{"formula": "Na₁₄Cu₇Ti₅Sn₂O₂₈", "sg": "No. 2", "xc": "r2SCAN+U, with HSE06's ε∞", "ε_s": 19}
{"formula": "GaSiSb", "sg": "P41212", "xc": "r2SCANh", "ε_s": 13}
{"formula": "FeNbO₄", "sg": "No. 59", "xc": "r2SCAN+U, with HSE06's ε∞", "ε_s": 129}
{"formula": "K₃As₄OBr₂Cl₄F₇", "sg": "No. 1", "xc": "HSE06", "ε_s": 10}
{"formula": "PbCu₂O₃", "sg": "No. 59", "xc": "r2SCAN+U+rVV10, with HSE06's ε∞", "ε_s": 14}
{"formula": "Cs₃Sc(PO₄)₂", "sg": "No. 164", "xc": "r²SCAN", "ε_s": 11}
{"formula": "Bi₂Ti₂O₇", "sg": "No. 144", "experiment": "Bi2Ti2O7 (Fd-3m): static permittivity = 104", "xc": "r2SCANh", "ε_s": 99}
{"formula": "Sm₅TaMoO₁₂", "sg": "No. 5", "xc": "r²SCAN", "ε_s": 16}
{"formula": "HfO₂", "sg": "No. 12", "experiment": "HfO2 (phase not stated): static permittivity = 25 (bulk value)", "xc": "r²SCAN", "ε_s": 22}
{"formula": "TlInS₂-II", "sg": "No. 166", "experiment": "TlInS2 (C2/c): static permittivity = 16 (single crystal, along c, approximate, weakly dependent on temperature and frequency)", "xc": "PBEsol", "ε_s": 38}
{"formula": "ZnAl₃GeN₅", "sg": "No. 1", "xc": "r²SCAN", "ε_s": 9}
{"formula": "ZnBeTe2", "sg": "I-42d", "xc": "HSEsol", "ε_s": 9}